[harmonic transition-state theory on optB88-vdW//rev-vdW-DF2] the reaction Ru(tmm)(CO)3* + O* → Ru(tmm)(CO)2* + CO2* on Ru(10-15) precovered with 8.9 O per nm², 1.69 nm² cell, tmm: trimethylenemethane (remark: the same calculation in rev-vdW-DF2 missed its lab check on clean surfaces' barriers; the layer rearranges into a higher form than its reference, and a lower one may exist; an adsorbed state may be short-lived; the layer rearranges into a lower form than its reference; the layer has a lower arrangement that the search missed; the barrier may be far too high, as the path may not begin at the reactant's lowest pose; the search may have missed a lower arrangement of the layer; the barrier may be too low, as DFT didn't follow the whole path; DFT didn't follow the whole path; may be too fast, as any rise to the separated fragments isn't counted): log10(kf/s⁻¹) at 200 °C, per site at unit coverages = -4.1, log10(kf/s⁻¹) at 300 °C, per site at unit coverages = -1.1, log10(kf/s⁻¹) at 400 °C, per site at unit coverages = 1.0
[harmonic transition-state theory on rev-vdW-DF2] the reaction CH3OH* → CH2OH* + H* on Ir(111) precovered with 9.7 O per nm², 1.03 nm² cell (remark: this method missed its lab check on clean surfaces' barriers; the layer rearranges into a higher form than its reference, and a lower one may exist; the barrier may be too high, as the path starts above the reactants' lowest state; the search may have missed a lower arrangement of the layer): log10 of the forward rate coefficient in s⁻¹ at 200 °C = 0.6, log10 of the forward rate coefficient in s⁻¹ at 300 °C = 2.7, log10 of the forward rate coefficient in s⁻¹ at 400 °C = 4.3, log₁₀(k_−1/s⁻¹), reverse step, per site with θ = 1 for each reacting adsorbate, T = 300 °C = 8.0
[harmonic transition-state theory on rev-vdW-DF2] cyclo[CH(O)CHCHCHCHCH]* decomposition to C6H6* and adsorbed atomic oxygen on the (100) surface of rhodium (remark: this method missed its lab check on barriers): log10 of the forward rate coefficient in s⁻¹ at 200 °C = 9.5, log10 of the forward rate coefficient in s⁻¹ at 300 °C = 10.1, log10 of the forward rate coefficient in s⁻¹ at 400 °C = 10.6, log₁₀(k_−1/s⁻¹), reverse step, per site with θ = 1 for each reacting adsorbate, T = 300 °C = -1.1